Simulation summary

Q: What does HSE give for an O vacancy with added S near the interface of amorphous HfO2 on amorphous SiO2 (0.3 Å into the amorphous HfO2 from interface 1) (remark: one site in one model)?
A: The total spin magnetization in charge state -2 is 0.00 μB, the shortest bond length of the S atom, to Si, charge state -2 is 2.046 angstrom and the atomic charge of S in the intrinsic atomic orbital basis, charge state -2 is -0.53 e.

Q: What does r²SCAN give for an isolated Ca atom dissolved interstitially in an amorphous Si-rich SiN:H dielectric (H atomic fraction 13%) (charge +2 e, most stable site in each amorphous cell, cell-averaged) (remark: the glass is a bond-switching model)?
A: The total magnetization is 0.0 μB.

Task: estimate the HSE result for an N dangling bond (backed by two Si) with added F near the interface of Si₃N₄ on the polar faces of Al₀.₂₅Ga₀.₇₅N (interface 2 between Al₀.₂₅Ga₀.₇₅N (N face, (0001̄)) and amorphous Si₃N₄, 4.6 Å into the Si₃N₄) (remark: one site in one model).
Answer: total spin magnetization in charge state 0 0.00 μB, shortest bond length of the F atom, to N, charge state 0 1.441 angstrom and atomic charge of F in the intrinsic atomic orbital basis, charge state 0 -0.23 e

Task: estimate the HSE06-D3(BJ) on r2SCAN+rVV10 geometries result for one N atom on free-standing graphene with an O-substituted divacancy (4 rim atoms replaced) (at the penetration transition state) (remark: bonds of the sheet break open; the spin state depends on the k-mesh).
Answer: total spin moment M_s 1 μB

Q: What does HSE06+D3(BJ) give for an O vacancy near the interface of a-Al₂O₃ on ML WSe₂ (layer: amorphous Al₂O₃, distance from interface 1: 4.8 Å, bonded atoms: 3 Al) (remark: one site in one model)?
A: The total spin magnetization in charge state +2 is 0.00 μB and the shortest distance between Al atoms on opposite sides of the vacancy, charge state +2 is 4.31 angstrom.

Q: What does HSE give for a Si vacancy near the interface of a HfO₂/SiO₂ stack on Si(001) (in Si, 4.4 Å from interface 1 (upper Si(001) face in contact with SiO₂), site coordinated by 4 Si) (remark: one site in one model; the defect moves or rebonds away from this site)?
A: The total spin magnetization in charge state +2 is 0.00 μB and the shortest distance between Si atoms on opposite sides of the vacancy, charge state +2 is 2.31 angstrom.

Task: estimate the r2SCAN+rVV10 result for a single O atom on a freestanding 1H-WSe₂ monolayer with one Se vacancy in the top surface (at the penetration transition state) (remark: the highest hop lies on one face, not in the crossing).
Answer: total spin moment M_s 0.00 μB

Task: estimate the HSE result for V_O near the orthorhombic Hf₀.₅Zr₀.₅O₂(100)/amorphous Al₂O₃ interface (layer: amorphous Al₂O₃, distance from interface 2: 3.9 Å, bonded atoms: 3 Al) (remark: one site in one model).
Answer: total spin magnetization in charge state +2 0.00 μB and shortest distance between Al atoms on opposite sides of the vacancy, charge state +2 3.09 angstrom

Task: estimate the HSE result for In-for-Si substitution near the interface of a-SiO₂ capping a-InGaZnO₄ (model 2) (layer: amorphous SiO₂, distance from interface 1: 0.3 Å, bonded atoms: 4 O) (remark: one site in one model).
Answer: total spin magnetization in charge state -1 0.00 μB, shortest bond length of the In atom, to O, charge state -1 2.017 angstrom and atomic charge of In in the intrinsic atomic orbital basis, charge state -1 1.25 e

Task: estimate the HSE result for C on Si's site near the interface of nitrided SiO2 on the polar faces of 4H-SiC (1.1 Å into the 4H-SiC from interface 2, the C face, (000-1), of 4H-SiC against nitrided SiO2, at a site bonded to 2 C + 2 N) (remark: one site in one model; its depth differs with its charge).
Answer: total spin magnetization in charge state -4 0.00 μB, C–C bond length, the shortest bond of the C atom, in charge state -4 1.345 angstrom and atomic charge of C in the intrinsic atomic orbital basis, charge state -4 -0.26 e

Q: What does HSE give for the oxygen vacancy near the interface between Al₂O₃ and As-terminated GaAs(001) (in amorphous Al₂O₃, 2.5 Å from interface 1, where the upper (001) face of GaAs, terminated by As, meets Al₂O₃, with 3 bonds to Al) (remark: one site in one model)?
A: The total spin magnetization in charge state 0 is 0.00 μB and the shortest distance between Al atoms on opposite sides of the vacancy, charge state 0 is 2.76 angstrom.

Q: What does r2SCAN+rVV10 give for an isolated N atom on free-standing 1L h-BN with a hexagonal six-atom pore whose 6 rim atoms are each bonded to one H (at the penetration transition state) (remark: changing places with one of the sheet's atoms may be far easier)?
A: The total spin moment M_s is 3 μB.

Task: estimate the HSE result for interstitial H near the interface of amorphous Al2O3 on β-Ga2O3(-201) (4.3 Å into the β-Ga2O3 from interface 1, bonded to 1 O at charge +1, bonded to 2 Ga at charge -1) (remark: one site in one model).
Answer: total spin magnetization in charge state +1 0.00 μB, shortest bond length of the H atom, to O, charge state +1 0.965 angstrom and atomic charge of H in the intrinsic atomic orbital basis, charge state +1 0.38 e

Q: What does HSE give for Ga on Hf's site near the interface of amorphous HfO2 on amorphous InGa3Zn2O8 (1.5 Å into the amorphous HfO2 from interface 2, at a site bonded to 6 O) (remark: one site in one model)?
A: The total spin magnetization in charge state -1 is 0.00 μB, the shortest bond length of the Ga atom, to O, charge state -1 is 1.924 angstrom and the atomic charge of Ga in the intrinsic atomic orbital basis, charge state -1 is 1.04 e.

Q: What does HSE give for interstitial hydrogen near the interface between Al₂O₃ and Ge(001) (0.2 Å into the Ge from interface 1, the upper (001) face of Ge against Al2O3, bonded to 1 O at charge +1, bonded to 1 Ge at charge -1) (remark: one site in one model; its depth differs with its charge)?
A: The total spin magnetization in charge state +1 is 0.00 μB, the shortest bond length of the H atom, to O, charge state +1 is 0.996 angstrom and the atomic charge of H in the intrinsic atomic orbital basis, charge state +1 is 0.38 e.

Q: What does RPBE-D3(0) on r2SCAN+rVV10 geometries give for one C atom on free-standing graphene with a six-atom hole (one ring) (where it lands)?
A: The total spin moment M_s is 1.99 μB, the magnitude of the strongest oppositely oriented atomic moment, PAW-sphere integration is 0.51 μB and the largest on-site moment in the PAW sphere, magnitude is 0.73 μB.